Calculated properties

Within PBEsol, the (001) face of Ru2Cr (C2/m, #12) (12.0 Å thick film) is found to have a surface energy of 3.43 J/m². The (101) face of Zn2Cu4Y (I4/mmm, #139) (11.6 Å thick film) was studied in HISS, where its density of states within about 0.2 eV of the Fermi level equals 0.397 states/eV per atom. The (10-10) face of CuNi3Y2 (P63/mmc, #194) (8.8 Å thick film) was studied in PBEsol, where its surface energy equals 1.51 J/m². The (100) face of BiIrS (Pca21, #29) (6.1 Å thick film) was studied in HSE06, where its ionization potential equals 4.81 eV.